Simulation summary

r²SCAN+D3(BJ) predicts that the (001) surface of TiCsTe$_{2}$ in C2/c (11.8 Å thin film) (remark: doubtful: it includes the strain energy of another functional's geometry) has a surface energy of 0.57 J/m2.
PET-OMat-S (machine-learned potential) predicts that the (001) surface of RhPt8Al2 in C2/m (11.8 Å film) has a surface energy of 1.71 J/m2.
MACE-MPA-0 (machine-learned potential) predicts that the (10$\bar{1}$0) surface of ζ′-SnAu$_{5}$ (4.4 Å thin film) has a surface energy of 0.61 J/m2.
HSE gives the (010) surface of ordered Mg$_{0.25}$Zn$_{0.75}$S in Cm (3.8 Å thin film) a surface energy of 0.37 J/m2.
HSE gives the (110) surface of Zn$_{2}$PdNb in P4/mmm (4.1 Å thin film) (remark: doubtful: it includes the strain energy of another functional's geometry) a surface energy of 1.52 J/m2.
HSE predicts that the (0001) surface of Pt$_{2}$Te in P6$_{3}$/mmc (8.7 Å thin film) (remark: doubtful: it includes the strain energy of another functional's geometry) has a surface energy of 1.88 J/m2.
PET-MAD-S 1.6+D3(BJ) (machine-learned potential) gives the (100) surface of ordered In$_{0.8}$Ga$_{0.2}$P in I$\bar{4}$ (9.1 Å thin film) a surface energy of 1.21 J/m2.
vdW-DF3-opt1 predicts that the (001) surface of Sn$_{3}$AsTe$_{2}$ in C2/m (13.1 Å thin film) (remark: doubtful: it includes the strain energy of another functional's geometry) has a surface energy of 0.36 J/m2.
MACE-MPA-0 (machine-learned potential) gives the (11$\bar{2}$0) surface of Ni$_{3}$Co in R$\bar{3}$m (4.9 Å thin film) a surface energy of 2.61 J/m2.
BEEF-vdW gives the (010) surface of BaMgF4 in Cmc21 (7.3 Å film) (remark: doubtful: it includes the strain energy of another functional's geometry) a surface energy of 0.37 J/m2.
GGA-PBEsol predicts that the (110) surface of YAgCu in I4mm (5.0 Å film) has a surface energy of 1.05 J/m2.
r²SCAN+rVV10 predicts that the (100) surface of Ni$_{3}$PdCo$_{2}$ in C2/m (8.2 Å thin film) (remark: doubtful: it includes the strain energy of another functional's geometry) has a surface energy of 2.25 J/m2.
GGA-PBEsol gives the (100) surface of PtCo$_{2}$Rh in I$\bar{4}$m2 (3.7 Å thin film) a surface energy of 2.55 J/m2.
SCAN+rVV10 predicts that the (010) surface of CuHf$_{2}$Ge in P2$_{1}$/m (3.7 Å thin film) (remark: doubtful: it includes the strain energy of another functional's geometry) has a surface energy of 2.30 J/m2.
rev-vdW-DF2 gives the (100) surface of Zn$_{5}$Ti$_{2}$Si in Pbam (8.2 Å thin film) (remark: doubtful: it includes the strain energy of another functional's geometry) a surface energy of 1.99 J/m2.
HSE predicts that the (11-20) surface of ZnTe in P6422 (9.2 Å film) has a surface energy of 0.35 J/m2. Measurements on ZnTe (F-43m) find a surface energy of 0.56 J/m² ((110) face, fracture energy, fracture experiments).
DFT-LDA gives the (11$\bar{2}$0) surface of ScY$_{2}$N$_{3}$ in P$\bar{3}$m1 (8.4 Å thin film) (remark: doubtful: it includes the strain energy of another functional's geometry) a surface energy of 2.66 J/m2.
PET-MAD-S 1.6 (machine-learned potential) predicts that the (001) surface of Pd8AuIn2 in C2/m (6.0 Å film) has a surface energy of 1.50 J/m2.
DFT-LDA predicts that the (101) surface of copper aluminum selenide in P4$_{2}$/m (16.7 Å thin film) (remark: doubtful: it includes the strain energy of another functional's geometry) has a surface energy of 0.45 J/m2.
r²SCAN predicts that the (0001) surface of hexagonal lanthanum tribromide (11.1 Å thin film) has a surface energy of 0.33 J/m2.
WC gives the (101) surface of Zn$_{2}$Rh$_{3}$Mo in P4/mmm (10.9 Å thin film) (remark: doubtful: it includes the strain energy of another functional's geometry) a surface energy of 2.45 J/m2.
GGA-PBEsol gives the (100) surface of CaCo2Si2 in I4/mmm (9.6 Å film) a surface energy of 2.04 J/m2.
MACE-MPA-0 (machine-learned potential) gives the (10$\bar{1}$1) surface of Ni$_{8}$Ta$_{5}$ in R$\bar{3}$m (4.1 Å thin film) a surface energy of 2.33 J/m2.
GGA-PBEsol gives the (010) surface of UCaBa$_{2}$O$_{6}$ in P2$_{1}$/c (9.1 Å thin film) a surface energy of 1.09 J/m2.